gaseous SiH3(StBu), name: (tert-butanethiolato)silane
functional: binary-encounter-Bethe (BEB) theory on G0W0 levels//ωB97X-D3(BJ)
remark: not checked against measurements
peak position of the electron-impact ionization cross section: 67 eV